AuAs2F12 (space group P-1, No. 2), substitutional Cl impurity at the F site (Cl_{F}) (site 5 of 6), 1 in 24 by SevenNet-0 (machine-learned potential) (remark: doubtful: it includes the strain energy of another functional's geometry) -> ΔE_sub 1.5 eV
WTi2VO8 (100) (space group Cmmm, No. 65), 9.8 Å film by PBEsol (remark: not the ground state) -> WF 5.0 eV
RuPdAs (space group F-43m, No. 216) by HSE06 -> electronic density of states near the Fermi level (within about 0.4 eV) 0.365 states/eV per atom
YHBrI (space group P6_3mc, No. 186), ultrathin sheet, 4 layers by optB88-vdW (remark: doubtful) -> VBM depth below vacuum 5.5 eV
ZrPd2Sb (10-10) (space group P6_3/mmc, No. 194), 11.5 Å film by HSE06 -> calculated band gap 0.0 eV
Mg2Pd2In3 (100) (space group C2/m, No. 12), 13.7 Å film by HSE06 (remark: doubtful: it includes the strain energy of another functional's geometry) -> surface energy σ 0.9 J m-2
YNbN2 (space group P63/mmc), (11-20) surface, 6.3 Å film by PET-OMat-S (machine-learned potential) -> surface energy σ 2.0 J m-2
MoVPt2Se8 (space group P2, No. 3) by MN15-L (remark: doubtful) -> magnetic moment per atom 0.1 μB per atom